Calculated properties

When the band of the antisymmetric C-H stretch of CH2 bonded to two C (mixed with the antisymmetric C-H stretch of CH2 bonded to C and Si; one mode per cell) at the reacting site after the step O-H* + Si(nPr)Cl3 → O-Si(nPr)Cl2* + HCl on α-cristobalite SiO2(101) slab bearing 4.9 single silanols (≡Si-OH) per square nanometer of surface (cell area 1.6 nm²) is calculated with DFT (PBEsol) (remark: the product may have lower forms), the average bond length for the stretching mode is 1.106 Å.
When the band of the O-C stretch of CH3 bonded to O (mixed with the skeletal bend at Si bonded to C, two O and Si; 3 modes per cell) at the reacting site after the step Si-H* + Si(nPr)(OMe)3 → Si-Si(nPr)(OMe)2* + MeOH on Si(100)-(2×1), with one H on each dimer atom (1.2 nm² cell) is calculated with r²SCAN+rVV10 (remark: the product may have lower forms), the average bond length for the stretching mode is 1.421 Å, the Cartesian spring constant between the bonded atoms along the internuclear axis is 20.5 eV/Å² and the contribution of the assigned motion to the band is 38 %.
When the band of the symmetric N-H stretch of weakly hydrogen-bonded NH2 bonded to Si (3 modes per cell) at the reacting site before the step N-H* + Hf(OMe)4 → N-Hf(OMe)3* + MeOH on β-Si3N4(0001) with 6.0 NH2/nm² and 6.0 NH/nm² (cell area 1.5 nm²) is calculated with DFT (PBEsol), the average bond length for the stretching mode is 1.023 Å.
We ran r²SCAN+rVV10 on the band of the O-H stretch of hydrogen-bonded OH bonded to two Hf (one mode per cell) at the reacting site before the step O-H* + O-HfCl3* → (O)2HfCl2* + HCl (earlier: HfCl4 binds at O-H and loses Cl as HCl) on HfO2(-111) (monoclinic, hydroxylated, terminal OH 2.3/nm², bridging OH 2.3/nm²) (cell area 1.3 nm²) and found that its average bond length for the stretching mode is 1.001 Å, its Cartesian spring constant between the bonded atoms along the internuclear axis is 32.8 eV/Å² and its H···O hydrogen-bond length is 1.72 Å.
We ran rev-vdW-DF2 on the band of the O-H stretch of OH bonded to two Al (the lower in wavenumber of 2 such; one mode per cell) at the reacting site before the step O-H* + MoCl5 → O-MoCl4* + HCl on α-Al2O3(0001) (hydroxylated, bridging OH: 15.3 nm⁻²) (cell area 1.4 nm²) and found that its average bond length for the stretching mode is 0.972 Å.